Formula  Symmetry  System  Theory  Remark  E_f [eV]
MgY2HfO6  R3  neutral Y vacancy (site 2 of 2), 40-atom cell, from the pure elements  r2SCAN meta-GGA  -  13.43
Nb2Zr4C3N3  C2/m  neutral C on the N site (C_N) (site 1 of 2), 36-atom cell, chemical potentials of the pure elements  r2SCAN meta-GGA  -  1.79
ordered In0.4Al0.6P0.4Sb0.6  Cm  neutral vacant In site (Va_In) (next to 4 P), 30-atom cell, chemical potentials of the pure elements  r2SCAN meta-GGA  -  4.08
Zr3Ba2O8  C2/m  neutral vacant O site (Va_O) (site 1 of 3), 26-atom cell, chemical potentials of the pure elements  DFT (PBEsol)  -  6.50
ordered In0.875Al0.125As  I-4m2  neutral As on the In site (As_In) (site 3 of 3), 32-atom cell, chemical potentials of the pure elements  PET-OMAD-S (machine-learned potential)  -  1.53
Ti2NbCo2Al3  Pmm2  neutral N interstitial, 32-atom cell, from the pure elements  DFT (PBEsol)  -  -2.33
ZrHf2N2  R3m  neutral vacant Hf site (Va_Hf) (site 1 of 2), 35-atom cell, chemical potentials of the pure elements  r2SCAN meta-GGA  -  3.19
Sc10As3Se3  P31m  neutral vacant Sc site (Va_Sc) (15-fold site), 48-atom cell, chemical potentials of the pure elements  r2SCAN meta-GGA  -  1.62
Zn4CaGe3  P4/mmm  neutral vacant Ge site (Va_Ge) (8-fold site), 32-atom cell, chemical potentials of the pure elements  r2SCAN meta-GGA  doubtful  0.34
ordered PbS0.375Se0.375Te0.25  Pm  neutral F interstitial (F_i), 32-atom cell, chemical potentials of the pure elements  optB88-vdW  doubtful: it includes the strain energy of another functional's geometry  -2.19
Sn2Pd9Fe  P4/mmm  neutral H interstitial (H_i), 24-atom cell, chemical potentials of the pure elements  r2SCAN meta-GGA  doubtful: it includes the strain energy of another functional's geometry  -0.13
Al2Sc3YN6  P2/m  neutral vacant Al site (Va_Al), 24-atom cell, chemical potentials of the pure elements  DFT (PBEsol)  doubtful: a reported test of magnetic order or of stability may not show what is said of it  6.85
In2Ni4LaCa  Pmm2  neutral vacant Ca site (Va_Ca), 32-atom cell, chemical potentials of the pure elements  BEEF-vdW  doubtful: it includes the strain energy of another functional's geometry  2.24
Sn3TaSSe7  Pm  neutral O interstitial (O_i), 24-atom cell, chemical potentials of the pure elements  SevenNet-l3i5 (machine-learned potential)  doubtful: it includes the strain energy of another functional's geometry  -0.94
SnAl2Te  I-42d  neutral vacant Sn site (Va_Sn), 32-atom cell, chemical potentials of the pure elements  DFT (PBEsol)  -  2.34
YIr6Ge3Si  P-6m2  neutral Si-on-Ge antisite, 33-atom cell, from the pure elements  r2SCAN-L  doubtful: it includes the strain energy of another functional's geometry  -0.85
AlSc2Y  P4/mmm  neutral Sc on the Al site (Sc_Al), 32-atom cell, chemical potentials of the pure elements  HSE06 hybrid DFT  doubtful: it includes the strain energy of another functional's geometry  1.59
Fe2CaSiP  I4mm  neutral vacant Si site (Va_Si), 25-atom cell, chemical potentials of the pure elements  SevenNet-0 (machine-learned potential)  -  2.55
ordered Ta0.125Nb0.875As0.25P0.75  Cm  neutral vacant Nb site (Va_Nb) (site 2 of 7), 32-atom cell, chemical potentials of the pure elements  MACE-MPA-0 (machine-learned potential)  -  2.69
CuAuMg4  I422  neutral Au on the Mg site (Au_Mg), 48-atom cell, chemical potentials of the pure elements  HSE06 hybrid DFT  doubtful: it includes the strain energy of another functional's geometry  -0.24
Al6InYN8  Pm  neutral vacant N site (Va_N) (site 7 of 8), 32-atom cell, chemical potentials of the pure elements  r2SCAN meta-GGA  -  5.64
Au3Pt2Ba  P6/mmm  neutral vacant Ba site (Va_Ba), 36-atom cell, chemical potentials of the pure elements  DFT (PBEsol)  doubtful: two programs disagree under PBEsol  4.78
LuYLa4O9  Cm  neutral vacant La site (Va_La) (site 3 of 4), 30-atom cell, chemical potentials of the pure elements  r2SCAN meta-GGA  -  13.21
ZnPt2Ca  C2/m  neutral vacant Zn site (Va_Zn) (site 1 of 2), 36-atom cell, chemical potentials of the pure elements  HSE06 hybrid DFT  doubtful: it includes the strain energy of another functional's geometry  2.07
cesium diiodobromide  Pnma  neutral vacant Br site (Va_Br), 32-atom cell, chemical potentials of the pure elements  r2SCAN meta-GGA  -  1.49
GaIn2Sb3  P3m1  neutral In on the Sb site (In_Sb) (site 4 of 6), 36-atom cell, chemical potentials of the pure elements  DFT (PBEsol)  doubtful  1.25
RhTa5  Cmmm  neutral Rh on the Ta site (Rh_Ta) (next to 2 Rh and 12 Ta), 36-atom host supercell, Ta-rich regime  r2SCAN+SOC  doubtful: it includes the strain energy of another functional's geometry  0.96
Sr4Ba5  I4/mmm  neutral vacant Ba site (Va_Ba) (next to 8 Ba), 27-atom host supercell, Ba-rich regime  DFT (PBEsol)  -  0.98
ordered CdSnAs0.5Sb1.5  C2  neutral Cd on the As site (Cd_As), 32-atom cell, chemical potentials of the pure elements  HSE06 hybrid DFT  doubtful: it includes the strain energy of another functional's geometry  1.52
AuCu2InS4  I-42m  neutral Cu vacancy, 32-atom cell, from the pure elements  PET-OMAD-S (machine-learned potential)  -  1.54
Mo2WNbSe8  Imm2  neutral vacant Se site (Va_Se) (site 4 of 4), 24-atom cell, chemical potentials of the pure elements  MACE-MPA-0 (machine-learned potential)  doubtful: it includes the strain energy of another functional's geometry  2.58
Ag6Sn5  C2/m  neutral Sn vacancy (4-fold site), 33-atom cell, Ag-rich  DFT (PBEsol)  doubtful  0.74